Crystal	Case	Method	Remark	Q$_{Bader}$ of Cu (ground state) [e]	Bader atomic charge q(Cu) in the core-hole final state, hole charge counted [e]
uncovered (111) face of copper	surface Cu atom (bonded to 9 Cu, and to C of the adsorbate; 0.1 Å above the adsorbate-free surface's top heavy atom; Cu-Cu 2.52 to 2.56 Å, Cu-adsorbate C 1.84 Å) beside reacted Cr(CO)6 (split into C5CrO5 (on Cu) and CO (on Cu)), at a coverage of 1.14/nm²	r2SCAN on r2SCAN+rVV10 geometries	other products may be lower	0.12	0.57